PBEsol predicts that NaLiHgTe₂ (P4̄m2, #115) has a Debye temperature from elastic wave velocities of 156.7 K.